According to rev-vdW-DF2, Mo3WTe8 (space group Pm) (remark: doubtful: it includes the strain energy of another functional's geometry) has an energy of mixing from MoTe2 and WTe2 in the P21/m structure of 0.171 meV/atom.